{"compound": "FeSi-type RuSi(2 2 1)", "space_group": "P213, cubic", "method": "r²SCAN", "remark": "may be polar", "surface energy [J/m²]": 2.49}
{"compound": "Fe5Sn2B", "space_group": "I4/mcm", "system": "(100) surface", "method": "r²SCAN", "remark": "perhaps lowered by a distortion", "surface energy [J/m²]": 1.00}
{"compound": "GaNiZr(10-11)", "space_group": "P-62m, hexagonal", "system": "non-spin-polarized", "method": "r²SCAN", "surface energy [J/m²]": 2.00}
{"compound": "Ag2LaZn3(10-11)", "space_group": "P6/mmm, hexagonal", "method": "r²SCAN", "surface energy [J/m²]": 1.14}
{"compound": "Ba4Bi2O(1 0 1)", "space_group": "I4mm, tetragonal", "method": "r2SCAN+rVV10", "surface energy [J/m²]": 0.63}
{"compound": "GeLi2SrTe4(1 0 0)", "space_group": "I-42m, tetragonal", "method": "r²SCAN", "surface energy [J/m²]": 0.30}
{"compound": "LiCuZrTe3", "space_group": "C2/m", "system": "(100) surface", "method": "r²SCAN", "surface energy [J/m²]": 0.19}
{"compound": "Co2InNd2(2 1 1)", "space_group": "P4/mbm, tetragonal", "method": "r²SCAN", "surface energy [J/m²]": 1.11}
{"compound": "HfTiN", "space_group": "Cmmm", "system": "(100) surface", "method": "r²SCAN", "surface energy [J/m²]": 2.22}
{"compound": "MnCd", "space_group": "Pm-3m", "system": "(221) surface", "method": "r²SCAN", "remark": "perhaps lowered by a distortion", "surface energy [J/m²]": 1.14}
{"compound": "ZrMnIr", "space_group": "Imma", "system": "(011) surface", "method": "r²SCAN", "surface energy [J/m²]": 2.30}
{"compound": "Pd2Zn(0 1 0)", "space_group": "Pnma, orthorhombic", "method": "r²SCAN", "surface energy [J/m²]": 1.52}
{"compound": "BaGa2Se6Si(0 1 -2)", "space_group": "P1, triclinic", "method": "r²SCAN", "surface energy [J/m²]": 0.46}
{"compound": "CuO6V2(0 1 0)", "space_group": "P-1, triclinic", "method": "r2SCAN+U", "surface energy [J/m²]": 0.63}
{"compound": "FeMn3S6(0001)", "space_group": "R-3, rhombohedral", "method": "r²SCAN", "surface energy [J/m²]": 0.43}
{"compound": "CuHf4Pd(0 1 0)", "space_group": "Cmmm, orthorhombic", "method": "r²SCAN", "surface energy [J/m²]": 1.84}
{"compound": "MoBe", "space_group": "Cmcm", "system": "(021) surface", "method": "r²SCAN", "surface energy [J/m²]": 3.36}
{"compound": "GePt2(0 0 1)", "space_group": "I4/mmm, tetragonal", "method": "r²SCAN", "surface energy [J/m²]": 1.20}
{"compound": "γ2-Al8Mn5(01-12)", "method": "r²SCAN", "surface energy [J/m²]": 1.59}
{"compound": "Mg2O4Ti(3 1 -2)", "space_group": "C2/m, monoclinic", "method": "r²SCAN", "surface energy [J/m²]": 1.01}
{"compound": "PdVO4", "space_group": "I41md", "system": "(110) surface", "method": "r²SCAN", "surface energy [J/m²]": 0.48}
{"compound": "AuRbS3(0 1 0)", "space_group": "C2/c, monoclinic", "method": "r2SCAN+rVV10", "surface energy [J/m²]": 0.19}
{"compound": "spinel Cr2CuSe4(1 0 0)", "method": "r²SCAN", "surface energy [J/m²]": 0.66}
{"compound": "Ag2CdSSe3Si(0 3 2)", "space_group": "Pc, monoclinic", "method": "r²SCAN", "surface energy [J/m²]": 0.31}
{"compound": "F7Rb2Ta(0 0 1)", "space_group": "Pmmn, orthorhombic", "method": "r²SCAN", "surface energy [J/m²]": 0.16}
{"compound": "Ba2MnO24Sr6Ti7(0 0 1)", "space_group": "Cmm2, orthorhombic", "method": "r2SCAN+U", "remark": "perhaps lowered by a distortion", "surface energy [J/m²]": 1.54}
{"compound": "B12KSm(2 1 1)", "space_group": "Fm-3m, cubic", "method": "GGA-PBEsol", "surface energy [J/m²]": 2.34}
{"compound": "N6Zr5(1 3 1)", "space_group": "C2/m, monoclinic", "method": "GGA-PBEsol", "surface energy [J/m²]": 1.32}
{"compound": "CaCd2Se4Zn(1 0 2)", "space_group": "I-4, tetragonal", "method": "r2SCAN+rVV10", "surface energy [J/m²]": 0.50}
{"compound": "S2Sn(0 1 2)", "space_group": "P21/c, monoclinic", "method": "r2SCAN+rVV10", "remark": "perhaps lowered by a distortion", "surface energy [J/m²]": 0.21}
{"compound": "Ag5Te3(3 1 2)", "space_group": "I4/mcm, tetragonal", "method": "r2SCAN+rVV10", "surface energy [J/m²]": 0.35}
{"compound": "BLaO6W(1 0 2)", "space_group": "P21, monoclinic", "method": "r²SCAN", "surface energy [J/m²]": 0.82}